{"formula": "rutile-type O2Si", "xc": "non-SCC DFTB (tight binding)", "energy relative to the P1 structure [meV/atom]": 137.5}